Calculated properties

F5LaRb2(100) (#62) / r²SCAN / surface energy: 0.3 J/m2
AlBO4V (#62) / r²SCAN+U / bulk modulus: 190 GPa
Th3SeS2 (I4/mmm) / r²SCAN / volume: 24 Å³/atom
Ba2O7Ru2 (#46) / r²SCAN / formation energy: -1.9 eV/atom
CsBiMn4Te3 (Amm2), (001) surface / r²SCAN (remark: may be polar) / surface energy: 0.3 J/m2
Bi2CdO6 (Pnnm) / r²SCAN / magnetic moment: 0.0 μB/atom
Al2O4V (#122), gap: HSE06, wavelength: 589, thickness: 500 / r²SCAN with independent particles and HSE06's gap, at long wavelengths / long-wave refractive index by independent particles: 1.92 / long-wave birefringence by independent particles: 0.010
FRhSe (#186) / r²SCAN / density: 6.46 g/cm³ / energy above competing phases: 5 meV/atom / cohesive energy: 4.08 eV/atom
OSeTe (#4) / r²SCAN+rVV10 / theoretical least direct gap: 1.18 eV
AsInN4Zn2 (#82) / r²SCAN / volume: 12 Å³/atom
titanium(IV) oxide-II / r²SCAN+U / formation energy: -3.3 eV/atom [expt.: TiO2 (phase not stated): formation enthalpy -944.7 kJ/mol (298 K)]
IrN3O6 (#148) / r²SCAN / formation energy: -0.3 eV/atom
CoH6Li3(110) (#12), spin-restricted / r²SCAN (remark: may be polar) / surface energy: 0.7 J/m2
CY5 (#12) / r²SCAN / largest atomic moment: 0.38 μB / magnetisation: 0.00 T / size of the spin polarisation at Fermi level: 0.00 % / lead of parallel spins over the best other order: -21 meV per magnetic atom
NbO4Se (#2) / r²SCAN+rVV10 / largest atomic moment: 0.37 μB / magnetisation: 0.00 T / lead of parallel spins over the best other order: -42 meV per magnetic atom
CoMnSe3 (#12) / r²SCAN+rVV10 / formation energy: -0.5 eV/atom